Simulation summary

DFT-r2SCAN gives orthorhombic GaInTeSe [Pnma] a calculated density of 5.13 g/cm^3, a decomposition energy ΔE_d (compound minus competing phases) of 27 meV/atom and an energy of cohesion of 3.07 eV/atom. r2SCAN+D4 predicts that Si5S2 [P-4m2] has a calculated density of 2.31 g/cm^3 and a decomposition energy ΔE_d (compound minus competing phases) of 155 meV/atom. DFT-r2SCAN gives monoclinic Ta4KC2N4 [P21/m] a calculated density of 8.80 g/cm^3, a decomposition energy ΔE_d (compound minus competing phases) of 122 meV/atom, an energy of cohesion of 7.00 eV/atom and an electronic DOS g(E_F) of 0.15 per eV per atom. r2SCAN+D4 predicts that trigonal Sc2CI2 [P-3m1] has a calculated density of 5.06 g/cm^3 and a decomposition energy ΔE_d (compound minus competing phases) of 32 meV/atom. DFT-r2SCAN gives orthorhombic AlSmBaO4 [P212121] a calculated density of 6.39 g/cm^3 and a decomposition energy ΔE_d (compound minus competing phases) of 13 meV/atom. DFT-r2SCAN predicts that orthorhombic SnAl2BeN4 [Pmn21] has a calculated density of 4.61 g/cm^3, a decomposition energy ΔE_d (compound minus competing phases) of 37 meV/atom and an energy of cohesion of 5.20 eV/atom. r2SCAN+U+rVV10 gives triclinic Ti4Ge7MoF32 [P1] a calculated density of 3.69 g/cm^3 and a decomposition energy ΔE_d (compound minus competing phases) of 42 meV/atom. optB86b-vdW gives trigonal Li7Na2As3 [P-3m1] a calculated density of 2.82 g/cm^3 and a decomposition energy ΔE_d (compound minus competing phases) of 20 meV/atom. DFT-r2SCAN predicts that monoclinic ScMg2CaSrLiN4 [P21/m] has a calculated density of 3.41 g/cm^3, a decomposition energy ΔE_d (compound minus competing phases) of 40 meV/atom and an energy of cohesion of 4.27 eV/atom. DFT-r2SCAN predicts that monoclinic GaCaGeN3 [Cc] has a calculated density of 4.81 g/cm^3, a decomposition energy ΔE_d (compound minus competing phases) of 5 meV/atom and an energy of cohesion of 4.61 eV/atom. DFT-r2SCAN gives Ti47ReGe48 [Pm] a calculated density of 6.44 g/cm^3, a decomposition energy ΔE_d (compound minus competing phases) of 52 meV/atom, an energy of cohesion of 4.91 eV/atom and an electronic DOS g(E_F) of 0.30 per eV per atom. DFT-r2SCAN gives monoclinic Dy2O3 [C2/m] a calculated density of 9.06 g/cm^3 and a decomposition energy ΔE_d (compound minus competing phases) of 26 meV/atom. As measured, Dy2O3 (Ia-3) has a density of 8.16 g/cm³. DFT-r2SCAN predicts that tetragonal PbSiO4 [I41/amd] has a calculated density of 7.13 g/cm^3, a decomposition energy ΔE_d (compound minus competing phases) of 131 meV/atom and an energy of cohesion of 5.00 eV/atom. DFT-r2SCAN gives cubic Ni6TiSi [Fm-3m] a calculated density of 8.17 g/cm^3, a decomposition energy ΔE_d (compound minus competing phases) of 48 meV/atom, an energy of cohesion of 5.06 eV/atom and an electronic DOS g(E_F) of 0.25 per eV per atom. DFT-PBEsol predicts that orthorhombic W8Ta3N18 [Amm2] has a calculated density of 12.19 g/cm^3, a decomposition energy ΔE_d (compound minus competing phases) of 21 meV/atom and an electronic DOS g(E_F) of 0.23 per eV per atom. DFT-r2SCAN predicts that cubic Al2La3B3O12 [Ia-3d] has a calculated density of 5.61 g/cm^3, a decomposition energy ΔE_d (compound minus competing phases) of 313 meV/atom and an energy of cohesion of 6.60 eV/atom. DFT-r2SCAN gives hexagonal AlNi2Er [P63/mmc] a calculated density of 8.12 g/cm^3, a decomposition energy ΔE_d (compound minus competing phases) of 15 meV/atom and an electronic DOS g(E_F) of 0.52 per eV per atom. DFT-r2SCAN gives trigonal Sn4InNi3Sb [P3m1] a calculated density of 7.30 g/cm^3, a decomposition energy ΔE_d (compound minus competing phases) of 148 meV/atom, an energy of cohesion of 3.57 eV/atom and an electronic DOS g(E_F) of 0.35 per eV per atom. DFT-r2SCAN predicts that monoclinic HfAl18Zn10MgO40 [C2/m] has a calculated density of 4.86 g/cm^3, a decomposition energy ΔE_d (compound minus competing phases) of 43 meV/atom and an energy of cohesion of 5.72 eV/atom. r2SCAN+rVV10 predicts that cubic CdTe [Pm-3n] has a calculated density of 4.60 g/cm^3, a decomposition energy ΔE_d (compound minus competing phases) of 153 meV/atom and an energy of cohesion of 2.28 eV/atom. In the lab, CdTe (F-43m) shows a density of 5.86 g/cm³ (300 K). In the lab, CdTe (zincblende, F-43m) shows a cohesive energy of 2.08 eV per atom. r2SCAN+rVV10 gives Cs4Zr9N12 [P-3m1] a calculated density of 4.05 g/cm^3, a decomposition energy ΔE_d (compound minus competing phases) of 22 meV/atom, an energy of cohesion of 6.13 eV/atom and an electronic DOS g(E_F) of 0.26 per eV per atom. DFT-r2SCAN gives triclinic Sc10C3O8 [P-1] a calculated density of 4.08 g/cm^3, a decomposition energy ΔE_d (compound minus competing phases) of 28 meV/atom, an energy of cohesion of 6.85 eV/atom and an electronic DOS g(E_F) of 0.16 per eV per atom. DFT-r2SCAN predicts that Yb2ScTaO6 [R3] has a calculated density of 8.53 g/cm^3, a decomposition energy ΔE_d (compound minus competing phases) of 72 meV/atom and an energy of cohesion of 6.73 eV/atom. r2SCAN+rVV10 gives triclinic BC18OF15 [P-1] a calculated density of 2.17 g/cm^3, a decomposition energy ΔE_d (compound minus competing phases) of 417 meV/atom and an energy of cohesion of 5.47 eV/atom.